{"compound": "InLi3N2", "space_group": "Ia-3, cubic", "method": "DFT-HSE06", "net magnetization [μ_B/atom]": 0.00}
{"compound": "Ga5Mg3Sr2", "space_group": "C222, orthorhombic", "method": "DFT-r2SCAN", "net magnetization [μ_B/atom]": 0.00}
{"compound": "AgNO3", "space_group": "R3c", "method": "r2SCAN+D4", "net magnetization [μ_B/atom]": 0.00}
{"compound": "Li2SiAs2", "space_group": "Fdd2, orthorhombic", "method": "DFT-r2SCAN", "net magnetization [μ_B/atom]": 0.00}
{"compound": "Au2Mg2Sr3Te2", "space_group": "R-3m, rhombohedral", "method": "r2SCAN+rVV10", "net magnetization [μ_B/atom]": 0.00}
{"compound": "Li2NaBN2", "space_group": "I4/mmm, tetragonal", "method": "DFT-PBEsol", "net magnetization [μ_B/atom]": 0.00}
{"compound": "Ti3Si", "space_group": "Pm-3n, cubic", "method": "DFT (LDA)", "net magnetization [μ_B/atom]": 0.00}
{"compound": "Al2AgLi", "space_group": "Fm-3m, cubic", "method": "DFT-r2SCAN", "net magnetization [μ_B/atom]": 0.00}